Computed values

OH/NH-covered β-Si3N4(0001), with 6.0 OH nm⁻² and 6.0 NH nm⁻², bis(ethylcyclopentadienyl)ruthenium adsorbed on a full inhibitor layer of (dimethylamino)trimethylsilane (bound by SiMe3(NMe2) + H* → SiC3H9* + C2H7N; 2.0 per nm²), 1.50 nm² cell by transition-state theory on HSE06-D3(BJ)//r2SCAN+rVV10 (remark: not checked against measurements; the slab has a lower form; with estimated vibrations) => base-10 logarithm of the rate constant for desorption of the intact molecule in s⁻¹ at 150 °C 11.3, base-10 logarithm of the rate constant for desorption of the intact molecule in s⁻¹ at 250 °C 12.6
clean (100)-oriented TiN surface, (benzene)(1,3-cyclohexadiene)ruthenium adsorbed on a full inhibitor layer of acetylacetone (enol) (bound by Hacac → C5H7O2* + ½ H2; 3.4 per nm²), less one molecule per cell,, 1.78 nm² cell by transition-state theory on optB88-vdW//r2SCAN+rVV10 (remark: not checked against measurements; its electronic state is in doubt; with estimated vibrations) => base-10 logarithm of the rate constant for desorption of the intact molecule in s⁻¹ at 150 °C 10.3, base-10 logarithm of the rate constant for desorption of the intact molecule in s⁻¹ at 250 °C 11.8, base-10 logarithm of the rate constant for desorption of the intact molecule in s⁻¹ at 350 °C 12.8
clean (110)-oriented NiAl surface, tetrakis(dimethylamido)hafnium adsorbed on a full inhibitor layer of aniline (bound by aniline → C6H6N* + ½ H2; 4.3 per nm²), less one molecule per cell,, 0.92 nm² cell by transition-state theory on rev-vdW-DF2//r2SCAN+rVV10 (remark: not checked against measurements; crowded by its periodic images; with estimated vibrations) => base-10 logarithm of the rate constant for desorption of the intact molecule in s⁻¹ at 150 °C 11.8
clean Ru(0001) surface, bis(cyclopentadienyl)ruthenium adsorbed on a full inhibitor layer of butanethiol (bound by BuSH → C4H9S* + ½ H2; 5.7 per nm²), less one molecule per cell,, 1.57 nm² cell by transition-state theory on rev-vdW-DF2//r2SCAN+rVV10 (remark: not checked against measurements; with estimated vibrations) => base-10 logarithm of the rate constant for desorption of the intact molecule in s⁻¹ at 150 °C 12.5
clean W(110) surface, HfI4 adsorbed on a full inhibitor layer of butylphosphonic acid (bound by BuPO3H2 → PC4H10O3* + ½ H2; 5.4 per nm²), less one molecule per cell,, 1.48 nm² cell by transition-state theory on rev-vdW-DF2//r2SCAN+rVV10 (remark: not checked against measurements; the reference layer relaxed to a lower form; with estimated vibrations) => base-10 logarithm of the rate constant for desorption of the intact molecule in s⁻¹ at 150 °C 12.4
clean Co(0001) surface, bis(ethylcyclopentadienyl)ruthenium adsorbed on a full inhibitor layer of ethanol (bound by EtOH → C2H5O* + ½ H2; 5.4 per nm²), less one molecule per cell,, 1.47 nm² cell by transition-state theory on optB88-vdW//r2SCAN+rVV10 (remark: not checked against measurements; the reference layer relaxed to a lower form; with estimated vibrations) => base-10 logarithm of the rate constant for desorption of the intact molecule in s⁻¹ at 150 °C 10.3, base-10 logarithm of the rate constant for desorption of the intact molecule in s⁻¹ at 250 °C 11.9, base-10 logarithm of the rate constant for desorption of the intact molecule in s⁻¹ at 350 °C 12.9
a-SiO2 with an OH site density of 4.1 sites/nm², tetrakis(ethylmethylamido)hafnium adsorbed on a full inhibitor layer of (dimethylamino)trimethylsilane (bound by SiMe3(NMe2) + H* → SiC3H9* + C2H7N; 2.8 per nm²), 1.45 nm² cell by transition-state theory on ωB97M-V//r2SCAN+rVV10 (remark: not checked against measurements; one patch of a glass that a learned potential made; the slab has a lower form; with estimated vibrations) => base-10 logarithm of the rate constant for desorption of the intact molecule in s⁻¹ at 150 °C 11.1, base-10 logarithm of the rate constant for desorption of the intact molecule in s⁻¹ at 250 °C 12.9
amorphous Al2O3 with 7.2 OH per nm², inhibitor layer of octylphosphonic acid (bound by OctPO3H2 → OctPO3H2*), 1.11 nm² cell, 0.9 molecules per nm² by transition-state theory on optB88-vdW//r2SCAN+rVV10 (remark: r2SCAN+rVV10 missed its lab check on layers' densities and losses; one patch of a glass that a learned potential made; some protons have moved; the slab has a lower form) => base-10 logarithm of the rate constant for desorption of the intact molecule in s⁻¹ at 150 °C -10.2, base-10 logarithm of the rate constant for desorption of the intact molecule in s⁻¹ at 250 °C -3.9, base-10 logarithm of the rate constant for desorption of the intact molecule in s⁻¹ at 350 °C 0.4, base-10 logarithm of the rate constant for desorption of the intact molecule in s⁻¹ at 450 °C 3.4
bare TiSi2 (C54) (001), tricarbonyl(trimethylenemethane)ruthenium adsorbed on a full inhibitor layer of (dimethylamino)trimethylsilane (bound by SiMe3(NMe2) → SiC3H9* + C2H6N*; 1.3 per nm²), 1.57 nm² cell by transition-state theory on optB88-vdW//r2SCAN+rVV10 (remark: not checked against measurements; the slab has a lower form; with estimated vibrations) => base-10 logarithm of the rate constant for desorption of the intact molecule in s⁻¹ at 150 °C 10.4, base-10 logarithm of the rate constant for desorption of the intact molecule in s⁻¹ at 250 °C 12.1
amorphous Ta2O5 with 4.7 OH per nm², tricarbonyl(trimethylenemethane)ruthenium adsorbed on a full inhibitor layer of trimethoxy(propyl)silane (bound by Si(nPr)(OMe)3 + H* → SiC5H13O2* + CH4O; 1.6 per nm²), less one molecule per cell,, 1.27 nm² cell by transition-state theory on rev-vdW-DF2//r2SCAN+rVV10 (remark: not checked against measurements; one patch of a glass that a learned potential made; the slab has a lower form; with estimated vibrations) => base-10 logarithm of the rate constant for desorption of the intact molecule in s⁻¹ at 150 °C 12.0
2×1-reconstructed Ge(100) with both atoms of each dimer terminated by one H apiece, SiH3Cl adsorbed, 1.28 nm² cell by transition-state theory on HSE06-D3(BJ)//r2SCAN+rVV10 (remark: not checked against measurements) => base-10 logarithm of the rate constant for desorption of the intact molecule in s⁻¹ at 150 °C 11.6, base-10 logarithm of the rate constant for desorption of the intact molecule in s⁻¹ at 250 °C 12.3, base-10 logarithm of the rate constant for desorption of the intact molecule in s⁻¹ at 350 °C 12.8, base-10 logarithm of the rate constant for desorption of the intact molecule in s⁻¹ at 450 °C 13.1
Si0.5Ge0.5(100)-(2×1) slab with one H adsorbed on each atom of the surface dimers, tetrakis(dimethylamido)hafnium adsorbed, 1.22 nm² cell by transition-state theory on HSE06-D3(BJ)//r2SCAN+rVV10 (remark: not checked against measurements; one random arrangement of the alloy) => base-10 logarithm of the rate constant for desorption of the intact molecule in s⁻¹ at 150 °C 10.2, base-10 logarithm of the rate constant for desorption of the intact molecule in s⁻¹ at 250 °C 11.9, base-10 logarithm of the rate constant for desorption of the intact molecule in s⁻¹ at 350 °C 13.0
bare Cu(111), tetrakis(dimethylamido)hafnium adsorbed on a full inhibitor layer of 1-hexyne (bound by BuCCH → C6H9* + ½ H2; 6.1 per nm²), less one molecule per cell,, 1.48 nm² cell by transition-state theory on rev-vdW-DF2//r2SCAN+rVV10 (remark: not checked against measurements; the reference layer relaxed to a lower form; with estimated vibrations) => base-10 logarithm of the rate constant for desorption of the intact molecule in s⁻¹ at 150 °C 12.0
a-HfO2 with an OH site density of 6.7 sites/nm², tricarbonyl(trimethylenemethane)ruthenium adsorbed on a full inhibitor layer of acetic acid (bound by AcOH + OH* → C2H3O2* + H2O; 6.7 per nm²), 1.19 nm² cell by transition-state theory on rev-vdW-DF2//r2SCAN+rVV10 (remark: not checked against measurements; one patch of a glass that a learned potential made; with estimated vibrations) => base-10 logarithm of the rate constant for desorption of the intact molecule in s⁻¹ at 150 °C 12.1
clean Mo(110) surface, tricarbonyl(cycloheptatriene)molybdenum adsorbed on a full inhibitor layer of ethanol (bound by EtOH → C2H5O* + ½ H2; 5.9 per nm²), less one molecule per cell,, 1.54 nm² cell by transition-state theory on r2SCAN+rVV10 (remark: not checked against measurements; it binds more strongly between the inhibitors; the reference layer relaxed to a lower form; with estimated vibrations) => base-10 logarithm of the rate constant for desorption of the intact molecule in s⁻¹ at 150 °C 12.0
AlN(0001), with NH2 on three in four of the top Al atoms and NH3 on the rest, Mo(CO)6 adsorbed, 1.00 nm² cell by transition-state theory on optB88-vdW//r2SCAN+rVV10 (remark: not checked against measurements; the polar slab has an unscreened field) => base-10 logarithm of the rate constant for desorption of the intact molecule in s⁻¹ at 150 °C 11.5, base-10 logarithm of the rate constant for desorption of the intact molecule in s⁻¹ at 250 °C 12.5